Calculations on Ce-doped o-HfO$_2$ (Pca2₁) at 6.25% of the cation sites, with the dopants layered in successive adjacent cation planes perpendicular to b (polarization flipped uniformly in a stress-free Hf$_{30}$Ce$_2$O$_{64}$ cell, Pbcm route with oxygen moving to the other side of the cation planes) with r2SCAN+rVV10 yield a mean anion–cation relative displacement of 0.704 Å and a path-averaged effective charge of an anion of -2.05 e.